Computed values

r2SCAN+rVV10 run on CuAlP2S6 (R3), at 300 K finished: median speed (heat carriers along the worst direction) = 1.8 km/s, median lifetime (heat carriers along the worst direction) = 17 ps
DFT-r2SCAN run on orthorhombic CaCu2O3 (Pmmn), 300 K finished: median speed (heat carriers along the best direction) = 2.2 km/s, median lifetime (heat carriers along the best direction) = 3.8 ps
r2SCAN+U run on trigonal SrNiTeO6 (P312), 300 K finished: median speed (heat carriers along the best direction) = 2.4 km/s, median lifetime (heat carriers along the best direction) = 12 ps
DFT-r2SCAN run on TlSe-type KInS2 (I4/mcm), 300 K finished: median speed (heat carriers along the worst direction) = 1.4 km/s, median lifetime (heat carriers along the worst direction) = 8.0 ps
DFT-r2SCAN run on monoclinic RbCr3S5 (C2/m), 600 K finished: median speed (heat carriers along the best direction) = 2.2 km/s, median lifetime (heat carriers along the best direction) = 3.1 ps
DFT-r2SCAN run on brizziite (NaSbO3), 600 K finished: median speed (heat carriers along the best direction) = 2.9 km/s, median lifetime (heat carriers along the best direction) = 4.7 ps
r2SCAN+U run on trigonal CoRhAsO6 (P-31c), 300 K finished: median speed (heat carriers along the worst direction) = 2.3 km/s, median lifetime (heat carriers along the worst direction) = 16 ps
r2SCAN+rVV10 run on monoclinic AlTeS3 (P21/c), 300 K finished: median speed (heat carriers along the best direction) = 1.4 km/s, median lifetime (heat carriers along the best direction) = 3.0 ps
DFT-r2SCAN run on LaB2O4Cl (P-1), at 600 K finished: median speed (heat carriers along the best direction) = 4.5 km/s, median lifetime (heat carriers along the best direction) = 0.43 ps
r2SCAN+U+rVV10 run on CsVCl3 (P63/mmc), at 300 K finished: median speed (heat carriers along the best direction) = 2.0 km/s, median lifetime (heat carriers along the best direction) = 2.2 ps
DFT-r2SCAN run on La2OS2 (Pnma), at 600 K finished: median speed (heat carriers along the worst direction) = 1.5 km/s, median lifetime (heat carriers along the worst direction) = 11 ps
r2SCAN+rVV10 run on monoclinic NiMnS4 (C2/m), 300 K finished: median speed (heat carriers along the worst direction) = 0.89 km/s, median lifetime (heat carriers along the worst direction) = 37 ps
r2SCAN+U run on SrFe(PO4)F2 (P21/c), at 300 K finished: median speed (heat carriers along the best direction) = 1.4 km/s, median lifetime (heat carriers along the best direction) = 0.94 ps
DFT-r2SCAN run on monoclinic Sr2GaGeN (P21/m), 600 K finished: median speed (heat carriers along the worst direction) = 1.7 km/s, median lifetime (heat carriers along the worst direction) = 7.9 ps
r2SCAN+rVV10 run on monoclinic La2NI3 (C2/m), 300 K finished: median speed (heat carriers along the best direction) = 1.3 km/s, median lifetime (heat carriers along the best direction) = 9.0 ps
r2SCAN+rVV10 run on monoclinic AlPSe (C2/m), 600 K finished: median speed (heat carriers along the worst direction) = 1.2 km/s, median lifetime (heat carriers along the worst direction) = 14 ps
r2SCAN+rVV10 run on BaAgAuGeSe4 (C2), at 300 K finished: median speed (heat carriers along the best direction) = 1.0 km/s, median lifetime (heat carriers along the best direction) = 6.1 ps
DFT-r2SCAN run on tetragonal ZnAs2O4 (P42/mbc), 300 K finished: median speed (heat carriers along the best direction) = 2.1 km/s, median lifetime (heat carriers along the best direction) = 5.8 ps
DFT-r2SCAN run on BaNd2O4 (Pnma), at 300 K finished: median speed (heat carriers along the best direction) = 1.8 km/s, median lifetime (heat carriers along the best direction) = 4.3 ps
DFT-r2SCAN run on orthorhombic In2Ga3P3S3 (Pmm2), 600 K finished: median speed (heat carriers along the best direction) = 1.8 km/s, median lifetime (heat carriers along the best direction) = 8.5 ps
DFT-r2SCAN run on LiTaO2 (P63/mmc), at 600 K finished: median speed (heat carriers along the best direction) = 3.0 km/s, median lifetime (heat carriers along the best direction) = 4.2 ps
r2SCAN+U+rVV10 run on InCrF4 (C2/m), at 300 K finished: median speed (heat carriers along the worst direction) = 0.95 km/s, median lifetime (heat carriers along the worst direction) = 4.2 ps
DFT-r2SCAN run on hexagonal Nb3Se4 (P63/m), 600 K finished: median speed (heat carriers along the worst direction) = 1.9 km/s, median lifetime (heat carriers along the worst direction) = 11 ps
r2SCAN+rVV10 run on monoclinic SbTeI (C2/m), 600 K finished: median speed (heat carriers along the worst direction) = 0.82 km/s, median lifetime (heat carriers along the worst direction) = 7.3 ps